Simulation summary

crystal & symmetry & theory & volume [Å³ per atom] \\
\hline
dysprosium cadmium oxide Dy$_{2}$CdO$_{4}$ & Fd-3m & r²SCAN & 15.4 \\
nickel germanide Ni$_{3}$Ge & Fm-3m & r²SCAN & 11.1 \\
Cs-Rb-Bi compound CsRb$_{2}$Bi & P6$_{3}$mc & r2SCAN+rVV10 & 52.4 \\
Na$_{4}$NiOF$_{4}$ & R-3m & r2SCAN+U & 11.5 \\